DFT results

When a neutral Se vacancy (Vac_Se) (site 2 of 4) in WVS₂Se₂ [P1] (24-atom supercell, elemental reference states) is calculated with HSE06+D3(BJ) (remark: doubtful: it includes the strain energy of another functional's geometry), the formation energy is 3.18 eV.
We ran SevenNet-l3i5 (machine-learned potential) on a neutral Al vacancy (next to 8 Al and 6 Cr) in Cr3Al4 [I4/mmm] (35-atom cell, Cr-rich) and found that its formation energy is 1.05 eV.
We ran DFT-PBEsol on the neutral point defect Vac$_\text{Ta}$ in tetragonal Ti$_4$TaN$_4$ [#87] (36 atoms per supercell, pure elements as reference) and found that its formation energy is 2.21 eV.
We ran DFT (LDA) on the neutral point defect Co$_\text{Ru}$ (site 3 of 4) in tetragonal Ru$_6$CoCuAl$_8$ [#123] (32 atoms per supercell, pure elements as reference) (remark: doubtful: it includes the strain energy of another functional's geometry) and found that its formation energy is 0.09 eV.
When the neutral point defect Zn$_\text{i}$ in orthorhombic Ca$_3$Zn [#63] (supercell size: 24 atoms, chemical potential limit: Ca-rich) is calculated with DFT-HSE06 (remark: doubtful: it includes the strain energy of another functional's geometry), the formation energy is 0.57 eV.
We ran DFT-r2SCAN on the neutral point defect Vac$_\text{Sc}$ (12-fold site) in tetragonal Sc$_4$PtIn$_3$ [#123] (32 atoms per supercell, pure elements as reference) (remark: doubtful) and found that its formation energy is 1.35 eV.
When the neutral point defect Ti$_\text{Mo}$ (site 1 of 3) in trigonal TiMo$_3$C$_2$N$_2$ [#156] (32 atoms per supercell, pure elements as reference) is calculated with DFT-r2SCAN, the formation energy is -1.10 eV.
We ran PBEsol+D3(BJ) on the neutral point defect Vac$_\text{Sb}$ in orthorhombic In$_3$AlAs$_2$Sb$_2$ [#38] (32 atoms per supercell, pure elements as reference) (remark: doubtful: it includes the strain energy of another functional's geometry) and found that its formation energy is 2.50 eV.
We ran DFT-HSE06 on the neutral point defect Vac$_\text{In}$ in tetragonal Ba$_2$SrInO [#123] (40 atoms per supercell, pure elements as reference) (remark: doubtful: it includes the strain energy of another functional's geometry) and found that its formation energy is 1.59 eV.
We ran AM05 on a neutral Co vacancy (site 2 of 3) in RuCo7Si8 [R3] (32-atom cell, from the pure elements) (remark: doubtful: it includes the strain energy of another functional's geometry) and found that its formation energy is 1.77 eV.
We ran WC on the neutral point defect Pt$_\text{i}$ in tetragonal CaPt$_2$GeSi [#129] (30 atoms per supercell, pure elements as reference) (remark: doubtful: it includes the strain energy of another functional's geometry) and found that its formation energy is 1.01 eV.
When the neutral point defect Vac$_\text{Hg}$ (next to 2 S and 2 Se) in triclinic Hg$_2$Zn$_5$S$_6$Se [#1] (28 atoms per supercell, pure elements as reference) is calculated with DFT-HSE06 (remark: doubtful: it includes the strain energy of another functional's geometry), the formation energy is 2.20 eV.
We ran DFT-PBEsol on a neutral Zr vacancy in HfZr2Pt4Sb4 [I-42m] (33-atom cell, from the pure elements) and found that its formation energy is 4.25 eV.
When the neutral point defect Se$_\text{W}$ (site 2 of 3) in monoclinic NbW$_3$SSe$_7$ [#6] (24 atoms per supercell, pure elements as reference) is calculated with DFT-HSE06 (remark: doubtful: it includes the strain energy of another functional's geometry), the formation energy is 5.32 eV.
We ran WC on the neutral point defect Vac$_\text{Sn}$ in monoclinic PbSnSeTe [#10] (32 atoms per supercell, pure elements as reference) (remark: doubtful: it includes the strain energy of another functional's geometry) and found that its formation energy is 1.60 eV.
We ran DFT-r2SCAN on the neutral point defect Vac$_\text{Br}$ in monoclinic Ag$_3$BrI$_2$ [#8] (30 atoms per supercell, pure elements as reference) and found that its formation energy is 2.87 eV.
When the neutral point defect Al$_\text{Ag}$ in rhombohedral La$_3$Ag$_2$Al$_7$ [#166] (48 atoms per supercell, pure elements as reference) is calculated with DFT-HSE06 (remark: doubtful: it includes the strain energy of another functional's geometry), the formation energy is 0.22 eV.
When the neutral point defect Vac$_\text{Y}$ (site 2 of 2) in rhombohedral MgY$_2$HfO$_6$ [#146] (40 atoms per supercell, pure elements as reference) is calculated with DFT-HSE06 (remark: doubtful: it includes the strain energy of another functional's geometry), the formation energy is 13.52 eV.
We ran DFT-r2SCAN on a neutral Pt vacancy in Pt2CuZn [P4/mmm] (32-atom cell, from the pure elements) and found that its formation energy is 1.66 eV.
When the neutral point defect Vac$_\text{Sb}$ in tetragonal La$_2$YSb$_2$ [#127] (30 atoms per supercell, pure elements as reference) is calculated with DFT-HSE06 (remark: doubtful: it includes the strain energy of another functional's geometry), the formation energy is 3.99 eV.
When the neutral point defect Ar$_\text{i}$ in monoclinic Sr$_3$Ag$_8$Sn [#8] (36 atoms per supercell, pure elements as reference) is calculated with DFT-r2SCAN, the formation energy is 3.16 eV.
When the neutral point defect Vac$_\text{Cd}$ in orthorhombic Cd$_2$HgZnTe$_4$ [#25] (32 atoms per supercell, pure elements as reference) is calculated with r2SCAN+SOC (remark: doubtful: it includes the strain energy of another functional's geometry), the formation energy is 2.22 eV.
When the neutral point defect Ag$_\text{Si}$ in hexagonal SrAgSi [#194] (24 atoms per supercell, pure elements as reference) is calculated with DFT-PBEsol, the formation energy is 0.38 eV.
We ran BEEF-vdW on the neutral point defect Vac$_\text{Bi}$ in orthorhombic In$_5$Bi$_2$Te [#42] (32 atoms per supercell, pure elements as reference) (remark: doubtful: it includes the strain energy of another functional's geometry) and found that its formation energy is 0.28 eV.
We ran DFT (LDA) on a neutral Zn vacancy in CaZnGe [P31m] (27-atom cell, from the pure elements) (remark: doubtful: it includes the strain energy of another functional's geometry) and found that its formation energy is 1.16 eV.
When a neutral Pd interstitial in LuPdAs [P31m] (27-atom cell, from the pure elements) is calculated with DFT-HSE06 (remark: doubtful: it includes the strain energy of another functional's geometry), the formation energy is 3.35 eV.
We ran DFT-r2SCAN on the neutral point defect Vac$_\text{Ta}$ (site 1 of 3) in tetragonal Ta$_5$W$_3$ [#123] (supercell size: 32 atoms, chemical potential limit: Ta-rich) and found that its formation energy is 5.35 eV.
We ran DFT-HSE06 on the neutral point defect Vac$_\text{Ni}$ (next to 1 Pt and 7 Si) in trigonal PtNi$_3$Si$_5$ [#156] (36 atoms per supercell, pure elements as reference) (remark: doubtful: it includes the strain energy of another functional's geometry) and found that its formation energy is 2.12 eV.
We ran PET-OMat-S+D3(BJ) (machine-learned potential) on the neutral point defect Vac$_\text{Te}$ (site 2 of 2) in triclinic MgGa$_2$Se$_2$Te$_2$ [#1] (35 atoms per supercell, pure elements as reference) and found that its formation energy is 2.10 eV.
We ran DFT-HSE06 on the neutral point defect Vac$_\text{Te}$ (site 3 of 5) in tetragonal La$_4$AsTe$_7$ [#115] (24 atoms per supercell, pure elements as reference) (remark: doubtful: it includes the strain energy of another functional's geometry) and found that its formation energy is 0.09 eV.
We ran DFT-PBEsol on the neutral point defect Bi$_\text{i}$ in rhombohedral PtPd$_3$Bi$_8$ [#148] (24 atoms per supercell, pure elements as reference) (remark: doubtful: the cells may differ in a second way, such as a distortion that only some of them made, so their differences needn't come from the stated change) and found that its formation energy is 1.57 eV.
When the neutral point defect Vac$_\text{Si}$ in hexagonal Lu$_5$Si$_3$ [#193] (supercell size: 32 atoms, chemical potential limit: Lu-rich) is calculated with PET-OMat-S (machine-learned potential), the formation energy is 0.99 eV.